First-principles data

(101) face of alpha-cristobalite SiO2 carrying 4.9 hydroxyls per square nanometre as single silanols, C atom (in C10H24N3W; bonded to 3 H and C; one of 6 alike) of the adsorbed product of the step O-H* + W(NtBu)2(NMe2)2 → O-W(NtBu)2(NMe2)* + HNMe2, adsorbate coverage of 0.61 per nm²
functional: r2SCAN+rVV10
remark: the product may have lower forms
C–H bond length: 1.09 Å
C–C bond length: 1.53 Å
height h above the top non-H atom of the adsorbate-free slab: 1.9 Å